First-principles data

β-silicon carbide, O dopant on a C site adjacent to a vacancy on the Si sublattice, 3C polytype, charge -1, spin 1/2, about Cs symmetry, nucleus: C with 4 Si at 1.88 to 1.91 Å, 2.93 Å from the atom with the most spin
functional: PBEsol on HSE06 geometries
remark: not a gapped ground state in this method
A$_{iso}$(¹³C): 7.04 MHz
dipolar ¹³C hyperfine coupling constant T (A∥ = a$_{iso}$ + 2T): 3.47 MHz
atomic spin population (Voronoi partitioning): 0.032 electrons